Simulation summary

Compound & Symmetry & Case & Theory & Remark & Net moment [μB/atom] & measured \\
\hline
monoclinic Au2MnRhS4 (gold manganese rhodium sulfide) & P2/c & superlattice with a 2 + 2 repeat & LDA & - & 0.26 & - \\
tetragonal MnCoFe2 intermetallic & P4/mmm & superlattice with a 1 + 1 repeat & OFR2 & - & 1.94 & - \\
MgMnSe2 & P4/nmm & 2 + 2 superlattice & MVS & not the ground state & 1.25 & - \\
hexagonal MnCoGe (manganese cobalt germanide) & P63/mmc & - & AM05 & - & 0.93 & saturation moment per atom 0.92 μB (Ni2In type, approximate) \\
Eu2HFCl2 & P-4m2 & 1 + 1 superlattice & PBEsol+SOC & - & 2.32 & - \\
Co4Fe2AlGa & Pmmn & 2 + 2 superlattice & PBEsol & - & 1.24 & - \\
orthorhombic AgRhCo intermetallic & Pmm2 & - & TM & - & 0.89 & - \\
orthorhombic CeAuSbBi & Pmm2 & - & PBEsol+D3(BJ) & - & 0.13 & - \\
tetragonal CoNi intermetallic & P4/nmm & superlattice with a 4 + 4 repeat & LDA & - & 1.06 & CoNi (Fm-3m): saturation moment per atom 1.2 μB (extrapolated to 0 K and infinite field, magnetic induction) \\
hexagonal BaCo3Pb2 intermetallic & P6/mmm & - & LDA & doubtful & 0.09 & - \\
monoclinic IrRhCo8 intermetallic & P2/m & superlattice with a 1 + 1 repeat & r2SCAN & - & 1.65 & - \\
monoclinic CrTi2HfN4 (chromium titanium hafnium nitride) & Cm & - & PBEsol & - & 0.10 & - \\
orthorhombic BaEuZn4Si3Ge & Amm2 & superlattice with a 1 + 1 repeat & PBEsol & - & 0.69 & - \\
rhombohedral Ti2Co3Ir3 intermetallic & R-3m & superlattice with a 2 + 2 repeat & SOGGA & - & 0.21 & - \\
LaCeCu2Si2 & P-3m1 & 1 + 1 superlattice & PBEsol & - & 0.11 & - \\
cubic VMoMnGe (vanadium molybdenum manganese germanide) & F-43m & - & r2SCAN & not the ground state; doubtful & 0.50 & - \\
orthorhombic MgFePt2 intermetallic & Pmmm & - & LDA & - & 0.86 & - \\
trigonal Ni4CuAu intermetallic & P-3m1 & superlattice with a 2 + 2 repeat & OFR2 & - & 0.37 & - \\
monoclinic MnCrB2 (manganese chromium boride) & P2/c & superlattice with a 2 + 2 repeat & PBEsol & - & 0.17 & - \\
trigonal Ru3Co2Ni intermetallic & P3m1 & - & MS0 & - & 0.75 & - \\
ErHCl & - & atomically thin sheet, parallel bilayer, Cl-on-H stacking & r2SCAN+D3(BJ) & - & 0.95 & - \\
cubic lanthanum iron oxide & Pm-3m & - & HSE06 & - & 1.00 & LaFeO3 (orthorhombic perovskite, Pnma): saturation moment per atom 0.0088 μB (single crystal, in a saturating field, weak ferromagnetic moment of canted antiferromagnet, bulk) \\
MnCoSi & P63/mmc & - & PBEsol & - & 0.82 & - \\
tetragonal Zr2Mn2Co2SnPb & P-4m2 & superlattice with a 1 + 1 repeat & r2SCAN & not the ground state; doubtful: the cells may be in different spin or electronic states, so their differences needn't come from the stated change & 1.13 & - \\
TmCd3 & Pm-3m & - & PBEsol & - & 0.31 & - \\
monoclinic CoNi3Al2 intermetallic & Cm & - & OFR2 & - & 0.22 & - \\
orthorhombic VSnO4 (vanadium tin oxide) & Cmmm & superlattice with a 1 + 1 repeat & LDA & - & 0.17 & - \\
ZrTiMn2Co2Ga2 & P-4m2 & 1 + 1 superlattice & mBEEF & doubtful & 1.01 & - \\
orthorhombic WRh2Co intermetallic & Ama2 & - & rev-vdW-DF2 & - & 0.17 & - \\
CoNi3Se2S2 & Cmm2 & 1 + 1 superlattice & HSE06 & doubtful & 0.14 & - \\
tetragonal MoNi3Cu4 intermetallic & P-4m2 & - & PBEsol & - & 0.00 & - \\
Fe3Al & Pm-3n & - & optPBE-vdW & - & 1.59 & Fe3Al (Fm-3m): saturation moment per atom 1.3 μB \\